{"formula": "gas-phase reaction SiMe3(OEt) → SiMe3(OH) + C2H4", "xc": "PBE0-D3(BJ)", "magnitude of the imaginary frequency at the transition state [cm⁻¹]": 1956, "C···H separation in the TS structure for the bond undergoing scission [angstrom]": 1.374, "O···C separation in the TS structure for the bond undergoing scission [angstrom]": 1.912, "r‡(O···H), forming [angstrom]": 1.285}
{"formula": "gas-phase reaction Al(dmap)Cl2 → Al(CH3)Cl2 + CH3N(CH3)CH2CHO", "case": "dmap: 1-dimethylamino-2-propoxide", "xc": "PBE0-D3(BJ)", "magnitude of the imaginary frequency at the transition state [cm⁻¹]": 318, "d(C–C) at the saddle point for the bond being cleaved [angstrom]": 2.292, "TS Al···O distance (bond cleavage) [angstrom]": 1.921, "d(Al–C) at the transition state for the incipient bond [angstrom]": 2.078}
{"formula": "the gas-phase reaction In(OiPr) → InH + Me2CO", "xc": "ωB97M-V", "magnitude of the imaginary frequency at the transition state [cm⁻¹]": 392, "C···H separation in the TS structure for the bond undergoing scission [angstrom]": 1.989, "In···O separation in the TS structure for the bond undergoing scission [angstrom]": 2.357, "r‡(In···H), forming [angstrom]": 1.916}
{"formula": "gas-phase reaction Al(Me-amd)(CH3)2 → Al(CH3)3 + CH3NCNCH3", "case": "Me-amd: N,N'-dimethylacetamidinate", "xc": "PBE0-D3(BJ)", "remark": "a bond opens before this saddle, over an unknown barrier", "magnitude of the imaginary frequency at the transition state [cm⁻¹]": 394, "d(C–C) at the saddle point for the bond being cleaved [angstrom]": 2.177, "TS Al···N distance (bond cleavage) [angstrom]": 1.901, "d(Al–C) at the transition state for the incipient bond [angstrom]": 2.096}